Computed values

Q: What does r2SCAN meta-GGA give for MoSi2 [No. 139] (C11b crystal, compressed along [001], cell otherwise free to relax)?
A: The d(Mo–Si) of the most stretched bond at compressive strain ε_c = 0% is 2.605 Å, the d(Mo–Si) of the most stretched bond at compressive strain ε_c = 0.8% is 2.603 Å, the d(Mo–Si) of the most stretched bond at compressive strain ε_c = 2% is 2.600 Å, the d(Mo–Si) of the most stretched bond at compressive strain ε_c = 4% is 2.596 Å, the d(Mo–Si) of the most stretched bond at compressive strain ε_c = 6% is 2.592 Å and the d(Mo–Si) of the most stretched bond at compressive strain ε_c = 8% is 2.588 Å.